| Crystal | Space group | Case | Method | Theoretical direct gap Eg,dir [eV] |
|---|---|---|---|---|
| GaBrI2 | C2/m | at 3 GPa | HISS+SOC | 3.445 |
| BaGeAs₂O₈ | C2/m | -3% isotropic strain within the (001) plane | HSE12s | 5.710 |
| CdHg4Se3Te2 | Imm2 | -0.8% biaxial strain in the (001) plane | B3PW91 | 0.249 |
| Sc₄Pb₃O₉ | R3̄ | lattice fixed to that of Ba₃Sc₄O₉ | r2SCAN+rVV10 | 2.789 |
| CaSbO₂Cl | P2₁/m | - | GW (G0W0@HSE06) | 5.884 |
| Ba3SiS5 | I4/mcm | - | DFT (r2SCAN) | 2.624 |
| boron monoselenide (BSe) | R3̄m | under 0.5 GPa | DD-RSH-CAM | 4.127 |
| CaRbCsH₄ | I4mm | +3% [100]/[001] shear strain | hybrid DFT (HSE06) | 4.187 |
| MgCa₃O₄ | Cmmm | -0.8% [001] uniaxial strain | DFT (LDA) | 3.794 |
| ordered CdSe₀.₅Te₀.₅ | I4̄2d | under 1 GPa | hybrid DFT (HSE06) | 1.469 |
| Al₃GaAs₃Sb | Pmm2 | - | hybrid DFT (HSE06) | 1.579 |
| KBTiO4 | I-4 | - | hybrid DFT (HSE06) | 5.904 |
| Al₂Ga₂InAs₅ | I4̄m2 | - | DFT (LDA) | 0.681 |
| Ca₄GeS₅ | I4 | - | DFT (r2SCAN) | 2.949 |
| Sn₂TiHfC₄ | P3m1 | -1% isotropic strain within the (112̄0) plane | GW (G0W0@r2SCAN) | 1.814 |
| ZrHfN₂O | I4mm | ε = +1.5% along [110], all other strain components zero | hybrid DFT (HSE06) | 2.852 |